First-principles data

Crystal	Symmetry	Case	Functional	Result
Bi4SeTe5	C2/m	(010) surface, 6.5 Å film	LDA	workfunction 4.3 eV
tungstenite (WS₂)	#194	-	r²SCAN+D3(BJ)	m_e* 0.53 m_0
rhombohedral BiBaO₃	-	selenium incorporated on the oxygen sublattice, on 1 of 18 sublattice sites	HSE06	computed largest gap near E_F 1.067 eV; computed gap between the highest occupied and lowest unoccupied levels 1.067 eV
RuLaMg	#157	-	HISS	DOS within ~0.4 eV of E_F 0.423 states/eV per atom
SnPt₄Ca₂Si₃	#115	-	PBEsol	DOS within ~0.4 eV of E_F 0.425 states/eV per atom
(112̄0) Ga₃InPAs₃ surface	#160	10.1 Å thick film	SOGGA	ionization potential (IP) 4.9 eV
Pt₄MoHfSi₆	#6	neutral silicon monovacancy (next to 2 Hf, 4 Pt and 2 Si), 24 atoms/cell	OFR2	DOS within ~0.4 eV of E_F 0.299 states/eV per atom
MoNb₄	-	(110) thin film, ≈10-Å-thick layer, film plane {310} in the underlying cubic frame, outermost Nb exchanged for W	PBEsol	workfunction 4.2 eV